DFT results

DFT-r2SCAN predicts that LiYPdSi (F4̄3m) has a density of 5.751 g/cm³, a nearest-neighbor distance averaged over all atoms of 2.785 Å, a lattice parameter a of 6.432 Å and an average of the 8 shortest interatomic distances from the Si site of 2.785 Å.
DFT-PBEsol predicts that GeSi₁₀C (P3m1) (-3% isotropic strain within the (0001) plane) has an elastic strain energy of 22.32 meV atom⁻¹ and a mean biaxial stress (tension positive) of -6.441 GPa.
DFT-HSE06 gives WNbC (P3̄m1) a mean atomic volume of 13.1 A^3/atom.
BEEF-vdW gives YCo₂Ge₂ (I4/mmm) a mean atomic volume of 15.9 A^3/atom.
r²SCAN+D3(BJ)-ATM gives Sn₂OFBr (Cmme) (sheared by +5.4% between the [010] and [001] axes) (remark: without LO-TO splitting) an ω_max(Γ) of 430 cm^-1.
DFT-PBEsol predicts that Au₂CuZn (P4/mmm) (remark: doubtful) has a ⟨v_F⟩ of 11.52 10⁵ m/s.
DFT-PBEsol gives NiCuP₂ (P3̄m1) a near-Fermi-level density of states (DOS, window half-width ≈ 0.2 eV) of 0.338 states/eV per atom, a ⟨v_F⟩ of 6.665 10⁵ m/s, a Hill shear modulus of 43.83 GPa, a Hill-averaged Young's modulus of 119.9 GPa, an elastic modulus C11 of 221.6 GPa and an elastic modulus C12 of 155.9 GPa.
r²SCAN+D3(BJ) gives Sr4Ti3O10 (I4/mmm) (+1% biaxial strain in the (001) plane) a calculated lowest direct bandgap of 2.576 eV.